{"compound": "a single Cu adatom at a B step (with a triangular microfacet), with Mn in every second site of its edge, of Cu(111)", "method": "GGA-PBEsol", "remark": "the added element's arrangement is assumed", "distance to the closest Cu atom at the foot of the step [angstrom]": 2.37, "AIM atomic charge at the step's foot [e]": -0.07, "magnitude of the Hirshfeld spin moment at the step's foot [μ_B]": 0.08}